First-principles data

optB88-vdW//rev-vdW-DF2 run on cyclo-C(CHCH3)CHCHCHCH adsorbed on Ir(111) (remark: the same calculation in rev-vdW-DF2 missed its lab check) finished: energy of adsorption (negative = exothermic) = -3.48 eV, formation energy ΔEf with respect to gaseous CH4 and H2 = 4.73 eV
r2SCAN + defect scattering theory run on intermetallic Ni2Al3 (space group P-3m1), off-center substitutional Cl at the Ni site (remark: not checked against measurements) finished: orientationally averaged specific residual resistivity (dilute limit) = 28.3 μΩ cm per at.%, residual resistivity increase per at.% of defects along [100], dilute limit = 23.8 μΩ cm per at.%, specific residual resistivity along the c axis (dilute limit) = 37.4 μΩ cm per at.%
harmonic transition-state theory on r2SCAN+rVV10//rev-vdW-DF2 run on reaction Ti(CH3CH(CH3)O)2* → Ti(CH3CH(CH3)O)(CH3C(CH3)O)* + H* on Al-terminated Al3Ti(110) (remark: the same calculation in rev-vdW-DF2 missed its lab check on barriers; may include the slab's own magnetism; the barrier may be too low, as DFT didn't follow the whole path) finished: 200 °C forward rate constant, log10(k/s⁻¹) = 2.5, 300 °C forward rate constant, log10(k/s⁻¹) = 4.1, 400 °C forward rate constant, log10(k/s⁻¹) = 5.3
transition-state theory on optB88-vdW//r2SCAN+rVV10 run on SiOCH model surface of methylated a-SiO2 (2.8 Si-CH3/nm², 1.4 OH/nm²), reaction O-H* + Ru(tmm)(CO)3 → O-Ru(CO)3(tmm·H)* (Ru(tmm)(CO)3 = tricarbonyl(trimethylenemethane)ruthenium) at a full inhibitor layer of (dimethylamino)dimethyl(octyl)silane (bound by SiMe2(nOct)(NMe2) + H* → SiC10H23* + C2H7N; 0.7 per nm²), 1.45 nm² cell, gas at 10 Pa (remark: not checked against measurements; one patch of a glass that a learned potential made; the slab may have a lower form; with estimated vibrations) finished: log10[k(250 °C)/s⁻¹] for the adsorbed precursor state reacting = -11.9
optB88-vdW//rev-vdW-DF2 run on the reaction Cu(dmap)* + O* → Cu(CH3N(CH3)CH2C(CH3)O)* + OH* on Cu(111), dmap: 1-dimethylamino-2-propoxide (remark: this method puts whole depositions too far uphill) finished: reaction energy with each species adsorbed separately = -0.19 eV
ωB97M-V//ωB97X-D3(BJ) run on gas-phase dissociation Ga(allyl)⁻ (rearranged) → Ga + allyl⁻ (remark: not checked against measurements; more diffuse functions might bind the anion more; the ion is at best metastable) finished: energy of dissociation at 0 K = 1.70 eV
ωB97X-D3(BJ) run on gas-phase reaction NH3 + cyclo[CH2SiH2CH2SiH2] → CH3SiH2CH2SiH2NH2, second reactant: a molecular model of a carbosilane ring of two Si; surface modeled: a low-k organosilicate finished: reaction entropy change ΔS at 298 K and a pressure of 1 bar = -114.7 J/(mol K), zero-point energy correction to the reaction enthalpy = 7.8 kJ/mol
transition-state theory on rev-vdW-DF2//r2SCAN+rVV10 run on clean ruthenium (0001) surface, RuO4 adsorbed on a full inhibitor layer of bis(dimethylamino)dimethylsilane (bound by SiMe2(NMe2)2 → SiC6H17N2* + ½ H2; 1.9 per nm²), 1.57 nm² cell, gas at 10 Pa (remark: not checked against measurements; the adsorbed precursor is ionized, so this holds only at about one per cell; with estimated vibrations) finished: log10 of the fractional coverage of physisorbed or chemisorbed intact molecules in equilibrium with the gas at 250 °C, not counting reactions = -0.2
HISS run on β-trisilicon tetranitride, interstitial iridium (Ir_i), net spin 2 μB at charge +1 and 1 μB at charge 0 (remark: other motions may carry the capture; such barriers missed their lab check, and real ones can be far lower) finished: Marcus barrier for conduction-band electron capture by the +1 charge state = 0.34 eV
ωB97M-V//ωB97X-D3(BJ) run on gaseous CoOF2, name: difluorooxocobalt (remark: not checked against measurements; the double hybrid and the other functionals disagree) finished: first vertical ionization energy = 12.53 eV
LAK on r2SCAN geometries run on amorphous Ga2O3 (a-Ga2O3), O atom (bonded to 3 Ga at 1.80 to 1.91 Å), defect-free, quenched sample 4 (remark: such values missed their lab check; a learned potential made the glass) finished: oxygen-17 quadrupolar coupling C_Q = 4.74 MHz
PBEsol run on wz-GaN:Sr,Ti with 4.17% Sr and 4.17% Ti as percentages of all cation sites, stress-free, one quasi-random Ga44Sr2Ti2N48 cell, single domain (remark: not checked against measurements) finished: elastic tensor component C11 = 308 GPa, elastic tensor component C12 = 127 GPa, elastic tensor component C13 = 99 GPa, elastic tensor component C33 = 331 GPa, elastic tensor component C44 = 81 GPa
PBE0-D3(BJ) run on gaseous Si(NMe2)(OH)3 finished: Si-N bond distance, center to ligand = 1.697 Å, Si-O bond distance, center to ligand = 1.644 Å, q_IAO of the central Si = 1.75 e, q(Si) of the central atom from Bader analysis = 3.24 e
HSE06 on r2SCAN geometries run on amorphous In-Ga-Zn-O (In:Ga:Zn = 2:1:3), O atom (bonded to 2 In, 1 Ga and 1 Zn; 2.84 Å from the defect) at an O vacancy holding two H (charge 0; as two H on metals; the missing O was bonded to 1 In and 2 Zn; nearest metals Zn at 2.2 Å, In at 2.2 Å, Zn at 2.4 Å, In at 2.9 Å and Zn at 3.2 Å) (remark: such values missed their lab check; a learned potential made the glass) finished: oxygen-17 quadrupolar coupling C_Q = -2.73 MHz
PBE0-D3(BJ)//ωB97X-D3(BJ) run on gas-phase DEA reaction InClI + e⁻ → InI + Cl⁻ (remark: not checked against measurements) finished: Eth (thermochemical, 0 K) = -1.43 eV
rev-vdW-DF2 run on SiCl4 on Ni-terminated δ-Ni2Si(100), indexed with b < a < c finished: vibrational zero-point energy change accompanying adsorption = 0.02 eV, Bader charge on the adsorbate (net) = -0.03 e, work function change upon adsorption at one adsorbate per 1.05 nm² = -0.71 eV, maximum harmonic vibrational wavenumber of the adsorbate = 603 1/cm
rev-vdW-DF2//r2SCAN+rVV10 run on SiCl4 adsorbed on fluorinated bixbyite Y2O3(111) with 3.1 bridging F per nm², coverage 0.52 per nm², intact (remark: not checked against measurements; at best metastable, as a reacted form is lower in r2SCAN+rVV10) finished: adsorption energy, defined as E(adsorbate/surface) − E(surface) − E(free adsorbate) = -1.36 eV
r2SCAN-D4/SMD//B3LYP-D4 run on the aqueous cleavage of the Si-O bond of Si(OH)3-OSiH3 (a cluster model of SiO2) by HF with HCl, 3 further explicit waters, etchant at 1 mol/L, its parts already together, an alternative to the lowest path found, associative path (remark: this method missed its lab check) finished: overall free-energy barrier ΔG‡ (25 °C, largest climb from the reactants or any earlier minimum) = 54.7 kJ/mol
r2SCAN+rVV10 run on wurtzite AlN with Zn on 16.7% of the cation sites and V on 8.33% of the cation sites, stress-free, one quasi-random Al36Zn8V4N48 cell, single domain (remark: not checked against measurements; the gap is narrow, which makes responses unsure) finished: elastic tensor component C11 = 354 GPa, elastic tensor component C12 = 138 GPa, elastic tensor component C13 = 111 GPa, elastic tensor component C33 = 340 GPa, elastic tensor component C44 = 100 GPa
LAK on r2SCAN geometries run on amorphous In-Ga-Zn-O (In:Ga:Zn = 4:2:3), H atom (neighbours In at 1.82 Å (which has 4 O); nearest O at 2.65 and 2.69 Å) at interstitial H (charge -1; as H on metal; nearest metals In at 1.8 Å, Ga at 2.3 Å, Ga at 2.7 Å, Zn at 2.8 Å and Zn at 3.0 Å) (remark: such values missed their lab check, which had only other elements; a learned potential made the glass; usually not the lowest form at this charge) finished: C_Q(²H) = 0.048 MHz, electric-field-gradient (EFG) asymmetry η = 0.16
CCSD(T)//ωB97X-D3(BJ) run on gaseous SrMe, name: methylstrontium (remark: not checked against measurements) finished: first vertical ionization energy = 5.18 eV, adiabatic ionization energy = 5.17 eV, vertical first electron affinity = 0.94 eV, electron affinity (adiabatic) = 0.98 eV, vertical detachment energy of the anion = 0.97 eV
r2SCAN+rVV10 run on noncentrosymmetric orthorhombic Pca2₁ polymorph of HfO2, (111) film at -1% biaxial strain, single domain, axis 1 the long one and 3 along the polarization as counted from fluorite (remark: not checked against measurements) finished: d33,f (clamped film, out-of-plane) = -2.11 pm/V
LAK on r2SCAN geometries run on amorphous In-Ga oxide (In:Ga = 3:1), O atom (bonded to 3 In at 2.05 to 2.13 Å), defect-free, quenched sample 4 (remark: such values missed their lab check; a learned potential made the glass) finished: oxygen-17 quadrupolar coupling C_Q = 5.22 MHz
r2SCAN run on Pd3Si-terminated Fe2P-type Pd2Si(0001) / 4 atomic planes of hcp Ru(0001) / Pd3Si-terminated Fe2P-type Pd2Si(0001) junction, listed from the bottom up, matched at 3:19:3 surface cells, strained by up to 3.3%, each crystal's close-packed rows turned from the last one's by 3° then 3°, the two leads aligned (remark: an idealized interface; a lower structure may exist) finished: interlayer spacing (between the Ru and the upper Pd2Si) = 2.32 Å, shortest Ru–Si distance across the interface between Ru and the upper Pd2Si = 2.38 Å, shortest Ru–Pd distance across the interface between Ru and the upper Pd2Si = 2.67 Å
rev-vdW-DF2 run on reaction Mo(HN(CH3)2)(N(CH3)2)3(NH)* → Mo(N(CH3)2)3(NH)* + HN(CH3)2* on Mo/N-terminated β-Mo2N(001) (remark: this method puts whole depositions too far uphill) finished: reaction energy with each species adsorbed separately = -1.03 eV
r2SCAN run on amorphous In-Zn oxide (In:Zn = 1:1), O atom (bonded to 3 In and 1 Zn; to 4 In and 1 Zn without the defect; 3.78 Å from the defect) at interstitial H (charge -1; as H on metal; nearest metals Zn at 1.7 Å, In at 1.8 Å, Zn at 2.7 Å, Zn at 2.8 Å and Zn at 2.8 Å) (remark: such values missed their lab check; a learned potential made the glass; usually not the lowest form at this charge) finished: oxygen-17 quadrupolar coupling C_Q = 3.62 MHz, electric-field-gradient (EFG) asymmetry η = 0.47
r2SCAN+rVV10//rev-vdW-DF2 run on AlHI2 adsorbate on the aluminum-terminated (001) face of θ-CuAl2 (remark: the same calculation in rev-vdW-DF2 missed its lab check on binding energies) finished: adsorption Gibbs free energy ΔG_ads(T, p) at T = 200 °C and p = 10 Pa, harmonic approximation = -0.81 eV, adsorption Gibbs free energy ΔG_ads(T, p) at T = 300 °C and p = 10 Pa, harmonic approximation = -0.54 eV, adsorption Gibbs free energy ΔG_ads(T, p) at T = 400 °C and p = 10 Pa, harmonic approximation = -0.27 eV
r2SCAN run on MoSi2 (space group I4/mmm), Sn on Si's site (remark: not checked against measurements) finished: relative formation energy of Sn (most stable site = 0) under extreme Mo-rich conditions, at which a native defect forms at no energy cost = 0.00 eV, relative formation energy of Sn (most stable site = 0) under extreme Si-rich conditions, at which a native defect forms at no energy cost = 0.90 eV, formation energy relative to the most stable Sn site, at the midpoint of the chemical potential range = 0.00 eV
HSE06 run on wurtzite gallium(III) nitride, substitutional germanium impurity at the nitrogen site (Ge_N), charge +1, spin 1, about C3v symmetry, nucleus: Ge with 4 Ga at 2.26 to 2.35 Å, part of the defect and with the most spin finished: ⁷³Ge quadrupolar coupling constant = 128 MHz, EFG asymmetry (Vxx − Vyy)/Vzz = 0.00, N↑ − N↓ in the atom's Voronoi cell = 0.819 electrons, integrated s spin density inside the atomic PAW sphere = 0.009 electrons, atomic p spin population ρp (PAW sphere) = 0.548 electrons, d contribution to the site's PAW-sphere spin magnetisation = 0.004 electrons
B3LYP-D4/C-PCM run on aqueous cleavage of the Si-Si bond of SiF-Si at a corner of a ten-atom cage cut from silicon and capped with H, as on a (111) face (a cluster model of silicon) by water, 3 further explicit waters, in pure water, associative path (remark: this method missed its lab check; a lower path may exist) finished: free energy rise between the two structures that determine the ωB97M-V barrier (25 °C) = 119.2 kJ/mol
r2SCAN-D4/SMD//B3LYP-D4 run on Al–O bond cleavage in AlF2(H2O)-OAl(OH)2(H2O) (a cluster model of Al2O3) by HF together with H3O⁺ in aqueous solution, 3 further explicit waters, etchant at 1 mol/L, its parts already together, a path on which the metal first binds the new group (remark: this method missed its lab check; the metal has fewer neighbors than in many solids, so may react far more easily than its film; the metal may hold too few waters; ωB97M-V's barriers on metals are below measured ones; forms with a further bridge, which can be much lower, were left out) finished: overall free-energy barrier ΔG‡ (25 °C, largest climb from the reactants or any earlier minimum) = 40.0 kJ/mol, log10 of the pseudo-first-order Eyring rate constant per bond in s⁻¹ at 25 °C and 1 mol/L preassociated etchant = 5.8
HSE06 on r2SCAN geometries run on amorphous GaZnO_x (Ga/Zn = 1/2), Zn atom (neighbours O at 1.90, 1.98 and 2.10 Å; H at 1.68 Å; nearest metal Zn at 2.78 Å; 1.68 Å from the defect) at an O vacancy holding one H (charge 0; as H on metal; the missing O was bonded to 1 Ga and 3 Zn; nearest metals Ga at 2.0 Å, Zn at 2.0 Å, Zn at 2.3 Å, Zn at 2.6 Å and Ga at 3.5 Å) (remark: a learned potential made the glass; this form is never the stable one in HSE06) finished: local s spin magnetization inside the PAW sphere = 0.003 electrons, p-electron spin moment of the atom within its PAW sphere = 0.005 electrons, l = 2 spin population in the atom's PAW augmentation sphere = 0.002 electrons